DFT results

Within transition-state theory on rev-vdW-DF2//r2SCAN+rVV10, the reaction O-H* + HfCp(NMe2)3 → O-Hf(C5H5)(NMe2)2* + HNMe2 (HfCp(NMe2)3 = (cyclopentadienyl)tris(dimethylamido)hafnium) at a full inhibitor layer of iodoethane (bound by EtI → C2H5* + I*; 1.7 per nm²) on amorphous HfO2 with 6.7 OH per nm² (1.19 nm² cell, gas at 10 Pa) (remark: not checked against measurements; from a constrained structure, not a true saddle; one patch of a glass that a learned potential made; with estimated vibrations) is found to have an activation energy for reaction out of the adsorbed state from the Arrhenius equation at 250 °C of 0.78 eV, a log k (base 10, k in s⁻¹) for the surface reaction from the adsorbed state at 250 °C of 0.6 and a lg of the reactive collision probability at the surface at 250 °C of -10.6.

Within optB88-vdW//rev-vdW-DF2, H(ads) on Ru(0001) predosed with Cl to 6.9 atoms per nm² (1.02 nm² cell) (remark: the same calculation in rev-vdW-DF2 missed its lab check on clean surfaces) is found to have an energy of formation from H₂(g) of -0.23 eV and a change in adsorption energy relative to the clean surface (positive = weaker binding) of 0.33 eV.

Mg_Ga in ZnInGaO₄ in R3m was studied in r2SCAN with HSE06 band edges (remark: a further charge may be stable; this method missed its lab check), where its highest thermodynamically stable charge state equals 0.00 e and its lowest stable charge state q equals -1 e.

the aqueous cleavage of the Sn-O bond of Sn(OH)3-OSi(OH)3 (a cluster model of a silicate of Sn) by HF with H3O⁺ (3 further explicit waters, etchant at 1 mol/L, its parts already together, a path on which the metal first binds the new group) was studied in PBE0-D3(BJ)/SMD//B3LYP-D4 (remark: this method missed its lab check; includes the metal's uptake of water; the metal may hold too few waters; forms with a further bridge, which can be much lower, were left out), where its ΔG(separated reactants → reactant complex) at 25 °C equals -48.1 kJ/mol, its free energy of the Sn–F bond-forming transition state TS1 relative to the isolated reactants at 25 °C equals -2.9 kJ/mol, its relative Gibbs energy of intermediate 1 (bond intact, new group other than H2O on the metal center, 25 °C, separated reactants = 0) equals -80.1 kJ/mol, its free energy of intermediate 2, with the bond unbroken and a new non-aqua ligand on the metal centre, relative to the isolated reactants at 25 °C equals -51.3 kJ/mol, its ΔG(TS3, Sn–O cleavage) vs. separated reactants at 25 °C equals -19.3 kJ/mol and its ΔGPC relative to isolated reactants (T = 25 °C) equals -54.8 kJ/mol.

the Cd–Sn pair (neutral atoms, isolated) (lowest electronic state found, positive if the Sn end is positive) was studied in scalar-relativistic r2SCAN, where its μ(R = 0.8 Å) equals 0.87 D, its μ(R = 0.9 Å) equals 0.89 D, its μ(R = 1 Å) equals 0.42 D, its μ(R = 1.1 Å) equals -0.68 D, its μ(R = 1.2 Å) equals 0.11 D and its μ(R = 1.3 Å) equals 0.42 D.

Within DD-RSH-CAM, C_N in sinoite (Si₂ON₂) (remark: the carriers may be the host's own; a charge may not be stable; the host's gap may be too wide; this method missed its lab check) is found to have a (+/0) donor level above the valence band of 1.01 eV and a (+/0) donor level below the conduction band of 7.10 eV.

Within LAK, an O vacancy in a stack of monoclinic HfO2(001) between Ti3AlC(001) electrodes (6.9 Å from the electrode's outer plane at interface 1, in the monoclinic HfO2, at a site bonded to 4 Hf, 7.5×10¹³ per cm²) (remark: one site in one model; not checked against measurements) is found to have an E_f at the electrode's EF (O₂ molecule reference) of 6.68 eV, an O scavenging energy, site to electrode interstitial (negative if favorable) of 2.84 eV, a scavenging energy for moving this site's O into an existing C vacancy in the electrode (negative = favourable) of 1.52 eV and a relocation energy of oxygen from this site to the nearest interface (negative if favorable) of 1.13 eV.

Within r2SCAN ΔSCF on r2SCAN+rVV10 geometries, a surface Zn atom (bonded to 3 O; 1.6 Å below the adsorbate-free surface's top heavy atom; one of 2 alike) beside intact adsorbed aniline on hydroxylated wurtzite ZnO(0001), with 5.6 bridging OH per nm² (coverage 0.92 per nm²) (remark: the slab has an unscreened polarization field; the slab's own field lowers the top's lines by roughly 0.2 eV against the substrate's; its calibration, in a metal, may not carry over; a bond of the surface opens) is found to have a Zn 2p3/2 binding energy (referenced to the vacuum level of the adsorbate-free surface, calibrated to one measured line) of 1024.80 eV.

The etch step (*N)3SiF + HF(g) + NH3(g) → (*N)2SiF2 + *NH + NH3(g) (HF breaking the Si-N back bond, with NH3 as the proton's relay) on a-Si₃N₄ (NH₂ areal density = 4.3 nm⁻², NH areal density = 4.3 nm⁻²) (at the Si that starts bonded to F at 1.61, N at 1.74, N at 1.74 and N at 1.75 Å, whose 1.74 Å bond breaks, 1.16 nm² cell) was studied in RPBE//r2SCAN+rVV10 (remark: r2SCAN+rVV10 missed its lab check on barriers; a higher saddle may lie on the way; its edge-sharing tetrahedra may be unusually reactive; one patch of a glass that a learned potential made; one site of one small amorphous model; the surface is metastable, as it has a lower form), where its E(TS) − E(adsorbed reactants) equals 2.45 eV, its TS energy relative to isolated reactants equals 1.84 eV and its reverse barrier height measured from the adsorbed product state equals 2.40 eV.

Within HSE06-D3(BJ)//r2SCAN+rVV10, the reaction GaH(g) + H* → GaH2* (insertion in a surface bond) at a surface In atom on H-covered InN(0001) (H on three top atoms in four, 1.30 nm² cell) (remark: not checked against measurements; its electronic state is in doubt) is found to have a product energy referenced to the separated reactants of -1.52 eV.

Within transition-state theory on r2SCAN+rVV10, bis(2,4-dimethylpentadienyl)ruthenium adsorbed on clean (001) surface of C54-TiSi₂ (1.57 nm² cell, gas at 10 Pa) (remark: not checked against measurements; crowded by its periodic images; includes a rearrangement of the surface; the adsorbed molecule has a nearly broken bond; the slab has a lower form) is found to have a log10 of the equilibrium fractional coverage of the molecular (non-dissociated) precursor state at 250 °C, ignoring its reactions of 0.0.

Within transition-state theory on r2SCAN+rVV10 (no better than guessing on published processes), the initial uptake of (1-ethyl-1,4-cyclohexadiene)(ethylbenzene)ruthenium with no inhibitor on bare Mo(110) versus amorphous SiO2 with 4.1 OH per nm² (precursor at 10 Pa) (remark: this method missed its lab check on sticking probabilities; first steps on ideal surfaces, not a film's selectivity; one patch of a glass that a learned potential made; the limits are for a further step that takes 1 s or no time; the reference surface relaxed to a lower form; the slab has a lower form; this approach missed its lab check on selectivity; uptake on Mo(110) may be too high; uptake on SiO2 is rough) is found to have a lower limit of the common logarithm of the Mo(110)-to-SiO₂ uptake-rate ratio at 150 °C of 0.0, a lower limit of the common logarithm of the Mo(110)-to-SiO₂ uptake-rate ratio at 250 °C of 0.2, a lower limit of the common logarithm of the Mo(110)-to-SiO₂ uptake-rate ratio at 350 °C of 0.9, a maximum log10 ratio of uptake rates, Mo(110) over SiO₂, at 150 °C (upper bound) of 4.4, a maximum log10 ratio of uptake rates, Mo(110) over SiO₂, at 250 °C (upper bound) of 7.4 and a maximum log10 ratio of uptake rates, Mo(110) over SiO₂, at 350 °C (upper bound) of 8.5.

the gas-phase ion-pair formation e⁻ + MoCl3(NCMe)2 → MoCl2(NCMe)2⁺ + Cl⁻ + e⁻ (NCMe: acetonitrile) was studied in ωB97M-V//ωB97X-D3(BJ) (remark: not checked against measurements), where its thermodynamic energy threshold E_thr at 0 K equals 6.03 eV.

Within r2SCAN+rVV10//rev-vdW-DF2, C2 on the (0001) surface of cobalt (remark: the same calculation in rev-vdW-DF2 missed its lab check) is found to have a ΔEf [CH₄(g)/H₂(g) reference] of 3.74 eV.

wurtzite AlN with Mg on 12.5% of the cation sites and Zr on 12.5% of the cation sites (stress-free, one quasi-random Al36Mg6Zr6N48 cell, lowest unconstrained path found for polarization reversal in 48 formula units) was studied in PBEsol (remark: not checked against measurements), where its barrier height for polarization switching equals 63.1 meV per formula unit.

defective SrTiO₃ in the perovskite structure with 2 H_int and 1 strontium vacancy per 8-formula-unit cell (lowest arrangement found, stress-free, space group Pm, pseudocubic axes a ≤ b ≤ c) was studied in PBEsol on r2SCAN+rVV10 geometries (remark: not checked against measurements), where its average strontium Born charge along a equals 2.47 e, its mean Born charge of strontium in the b direction equals 2.54 e, its mean Born effective charge Z*cc of Sr equals 2.58 e, its average titanium Born charge along a equals 6.87 e, its mean Born charge of titanium in the b direction equals 6.23 e and its mean Born effective charge Z*cc of Ti equals 6.33 e.